Compound & Space group & System & Functional & Calculated E$_g$ [eV] \\
\hline
SnSi6C3 & Cm & at 9 GPa & GFN1-xTB (tight binding) & 0.0 \\
SnMgO$_2$ & P4mm, #99 & - & vdW-DF & 1.8 \\